Simulation summary

amorphous InGaZnO4 of low density (5.24 g/cm³), O atom (bonded to 1 In, 1 Ga and 1 Zn at 1.86 to 2.15 Å), defect-free, quenched sample 7 by HSE06 on r2SCAN geometries (remark: such values missed their lab check; a learned potential made the glass) => ¹⁷O QCC (C_Q) 3.50 MHz